DFT results

Bi-doped β-Ga2O3 (C2/m, 8.33% of Ga sites substituted, 3.2×10²¹ cm⁻³), ordered neutral dopants, site CN = 6 (O neighbors), undoped-host lattice (r2SCAN), w/o SOC by TASK on r2SCAN geometries (remark: not checked against measurements) => calculated mean energy of the Bi s level in the gap above the valence band edge 1.42 eV, calculated bismuth s gap-level bottom, from the VBM 1.11 eV, calculated top of the bismuth s level in the band gap relative to the valence band maximum 1.56 eV, Bi s defect-level occupancy in the gap 100 %, Bi character of the Bi s-like in-gap state 27 %